Calculated properties

| crystal | system | method | remark | harmonic freq. (intensity-weighted avg.) [cm-1] |
|---|---|---|---|---|
| hydroxylated α-cristobalite SiO$_2$(101) (single silanols, 4.9 OH/nm²) | band of the bend of OH bonded to Hf and Si (mixed with the Si-O stretch of O bonded to Hf and Si; 2 modes per cell) at the reacting site after the step O-HfBr3* + NH3 → O-HfBr2(NH2)* + HBr (earlier: HfBr4 binds at O-H and loses Br as HBr), computational cell 1.6 nm² in area | HSE06-D3(BJ) | such values missed their lab check in r2SCAN+rVV10; the product may have lower forms | 1049 |